Calculated properties

fluorite-type SrCl2 (Fm-3m), (110) surface, 17.1 Å film
functional: r2SCAN meta-GGA
ionization potential (IP): 6.46 eV

AlGaN2 (No. 160), (11-20) surface, 4.7 Å film
functional: GGA-PBE
ionization potential (IP): 5.33 eV

S4Se2Sn3 (No. 8), 2D slab, 2 layers
functional: DFT-LDA
remark: doubtful
ionization potential (IP): 6.05 eV

silica (No. 82), (110) surface, 18.8 Å film
functional: GGA-PBE
ionization potential (IP): 8.10 eV
experimental value: SiO2 (amorphous): ionisation energy 9.4 eV

NaCuO2 (C2/m), (010) surface, 8.3 Å film
functional: GGA-PBEsol
ionization potential (IP): 4.17 eV

Ga3AlAs4 (P3m1), (11-20) surface, 4.1 Å film
functional: PBE0@PBE
ionization potential (IP): 6.34 eV

N2ScY (No. 123), (110) surface, 11.8 Å film
functional: WC
ionization potential (IP): 3.01 eV

α-SnO (P4/nmm), sheet, 2 layers
functional: DFT-LDA
ionization potential (IP): 4.81 eV
experimental value: SnO (P4/nmm): ionisation energy 4.65 eV (film, p-type, measured in air, photoelectron spectroscopy in air)

scandium oxide (No. 160), (11-20) surface, 10.2 Å film
functional: HSE06 hybrid DFT
ionization potential (IP): 6.17 eV

GeO4Sn (No. 65), (010) surface, 6.6 Å film
functional: r²SCAN+rVV10
ionization potential (IP): 8.08 eV

Bi2SeTe2 (No. 160), 2D slab, 2 layers
functional: optB88-vdW
remark: doubtful
ionization potential (IP): 5.91 eV

TiGeO4 (Cmmm), (010) surface, 6.4 Å film
functional: PBE0
ionization potential (IP): 9.50 eV

germanium selenide, 2D slab
functional: HSE06 hybrid DFT
ionization potential (IP): 4.35 eV

Pb3S2Se (No. 71), (010) surface, 9.0 Å film
functional: DFT-LDA
ionization potential (IP): 4.65 eV

GeSbTe4Y, 2D slab
functional: GGA-PBE
remark: doubtful
ionization potential (IP): 5.99 eV

titanium disulfide (No. 194), 2D slab, 3 layers
functional: r2SCAN meta-GGA
ionization potential (IP): 6.54 eV